First-principles data

crystal & space group & case & method & remark & result \\
\hline
SiC & P6$_{3}$mc, hexagonal & substitutional P on the Si site at the (6,2) double Shockley stacking fault on the (0001) plane, 4H polytype, Zhdanov notation read towards the Si face, charge state +1, referenced to its bulk cubic site on the lower-energy side of the polar fault & HSE06 on r²SCAN geometries (VASP) & not checked against measurements; uncertain by about 0.01 eV from the potential step across the fault & E$_{site}$ (cubic stacking, 0.9 Å from the fault midplane toward the anion face) 0.098 eV; relative energy of the site with local cubic stacking 1.6 Å from the fault midplane on the cation-face side 0.165 eV; E$_{site}$ (cubic stacking, 3.5 Å from the fault midplane toward the anion face) 0.032 eV \\
AlP & F$\bar{4}$3m, cubic & As substituting for Al at an intrinsic stacking fault (ISF) on (111), 0 charge state, referenced to the corresponding site in the bulk & r²SCAN (VASP) & not checked against measurements & site energy at 0.4 Å from the fault center toward the cation face (hexagonal stacking) -0.140 eV; segregation energy E$_{seg}$ (negative if favourable) in locally hexagonal stacking, 2.8 Å from the fault centre on the anion-face side -0.034 eV; relative energy of the site with local cubic stacking 3.6 Å from the fault midplane on the cation-face side -0.077 eV; E$_{site}$ (cubic stacking, 5.9 Å from the fault midplane toward the anion face) -0.002 eV; relative energy of the site with local cubic stacking 9.9 Å from the fault midplane on the cation-face side 0.000 eV \\